DFT results

Compound  Space group  System  Method  Result
TiTe2  -  atomically thin sheet  DFT (PBEsol)  mean distance to the nearest neighbour 2.745 Å; height between the outermost atoms 3.503 Å; lattice constant a 3.662 Å; mean distance from the Te site to its 3 nearest neighbours 2.745 Å
SnTiC2  R-3m  -3.6% biaxial strain parallel to (0001), zero out-of-plane strain  DFT (PBEsol)  mean distance to the nearest neighbour 2.184 Å; shortest distance from C to its first shell of neighbours 2.159 Å; longest distance from C to its first shell of neighbours 2.257 Å
Ta4CN  P31m  +1% biaxial strain parallel to (0001), zero out-of-plane strain  DFT (PBEsol)  mean distance to the nearest neighbour 2.165 Å; shortest distance from N to its first shell of neighbours 2.157 Å; longest distance from N to its first shell of neighbours 2.180 Å
Si5GeN8  Pm  uniaxial [010] strain of +2.4%, laterally clamped  DFT (PBEsol)  mean distance to the nearest neighbour 1.750 Å; shortest distance from N to its first shell of neighbours 1.727 Å; longest distance from N to its first shell of neighbours 1.842 Å
InGaN2  P3m1  +2% biaxial strain parallel to (0001), zero out-of-plane strain  DFT (PBE)  mean distance to the nearest neighbour 2.040 Å; shortest distance from N to its first shell of neighbours 1.961 Å; longest distance from N to its first shell of neighbours 2.218 Å
W4STe7  -  sheet  DFT (PBE)  mean distance to the nearest neighbour 2.698 Å; height between the outermost atoms 11.88 Å; lattice constant a 3.455 Å; lattice constant b 6.205 Å; mean distance from the W site to its 8 nearest neighbours 2.771 Å
NbCrN2  Pmm2  uniaxial [001] strain of +2.4%, laterally clamped  DFT (PBEsol)  mean distance to the nearest neighbour 2.115 Å; shortest distance from N to its first shell of neighbours 2.099 Å; longest distance from N to its first shell of neighbours 2.181 Å
WMo4As3P2  Cm  +2% biaxial strain in the (010) plane, other dimensions held  DFT (PBE)  mean distance to the nearest neighbour 2.518 Å; shortest distance from Mo to its first shell of neighbours 2.492 Å; longest distance from Mo to its first shell of neighbours 2.641 Å
GeZrSnS6  P3m1  at the lattice parameters of HfZrSnS6  DFT (PBE)  mean distance to the nearest neighbour 2.580 Å; mean distance from the Ge site to its 8 nearest neighbours 2.711 Å
BaAl4  I4/mmm  +4.5% biaxial strain parallel to (001), zero out-of-plane strain  r2SCAN meta-GGA  mean distance to the nearest neighbour 2.944 Å; shortest distance from Ba to its first shell of neighbours 3.643 Å; longest distance from Ba to its first shell of neighbours 3.699 Å
GaTe  -  atomically thin sheet, biaxial strain ε_∥ = -2.4%  DFT (PBEsol)  mean distance to the nearest neighbour 2.528 Å; height between the outermost atoms 5.057 Å; shortest distance from Ga to its first shell of neighbours 2.421 Å; longest distance from Ga to its first shell of neighbours 2.636 Å
InGaSe2  -  sheet, +1.6% uniaxial strain along a shortest lattice vector  DFT (PBE)  mean distance to the nearest neighbour 2.590 Å; height between the outermost atoms 5.103 Å; shortest distance from Se to its first shell of neighbours 2.537 Å; longest distance from Se to its first shell of neighbours 2.650 Å; transverse strain in the plane -0.415 %